Formula; Theory; Remark; Result
the gas-phase protolysis MoOCl3 + CH3CH(CH3)OH → MoO(CH3CH(CH3)O)Cl2 + HCl; ωB97M-V//ωB97X-D3(BJ); "this method missed its lab check on activation energies; the saddle lies below the separated products"; activation enthalpy at 298 K (from separated reactants, doublet path) -26.6 kJ/mol
the gas-phase protolysis GaH2(C2H5) + H2 → GaH3 + C2H6; PW6B95-D3(BJ)//ωB97X-D3(BJ); the same calculation in ωB97M-V missed its lab check on activation energies; activation enthalpy at 298 K (from separated reactants, singlet path) 123.2 kJ/mol
gas-phase proton-transfer reaction W(CH3O)Br4 + CH3OH → W(CH3O)2Br3 + HBr; ωB97M-V//ωB97X-D3(BJ); "this method missed its lab check on activation energies; strong spin-orbit coupling is left out"; activation enthalpy at 298 K (from separated reactants, doublet path) -21.2 kJ/mol
gas-phase proton-transfer reaction AlCl2F + HCl → AlCl3 + HF; PBE0-D3(BJ)//ωB97X-D3(BJ); "the same calculation in ωB97M-V missed its lab check on activation energies; the saddle lies below the separated products"; activation enthalpy at 298 K (from separated reactants, singlet path) -27.7 kJ/mol
gas-phase proton-transfer reaction W(CH3)4(OH)2 + H2O → W(CH3)3(OH)3 + CH4; PW6B95-D3(BJ)//ωB97X-D3(BJ); the same calculation in ωB97M-V missed its lab check on activation energies; activation enthalpy at 298 K (from separated reactants, singlet path) 58.3 kJ/mol
gas-phase oxidative addition of CH4 to Mo(CH2CHCHCH2)2 to form MoH(CH2CHCHCH2)2(CH3); PW6B95-D3(BJ)//ωB97X-D3(BJ); the same calculation in ωB97M-V missed its lab check on activation energies; activation enthalpy at 298 K (from separated reactants, triplet path) 107.8 kJ/mol
gas-phase proton-transfer reaction GeH4 + (CH3)2NNH2 → GeH3NHN(CH3)2 + H2; ωB97M-V//ωB97X-D3(BJ); this method missed its lab check on activation energies; activation enthalpy at 298 K (from separated reactants, singlet path) 201.8 kJ/mol
formation of SiH2ClSiHCl2 from SiH2Cl2 and SiHCl via gas-phase insertion; ωB97M-V//ωB97X-D3(BJ); this method missed its lab check on activation energies; activation enthalpy at 298 K (from separated reactants, singlet path) 1.0 kJ/mol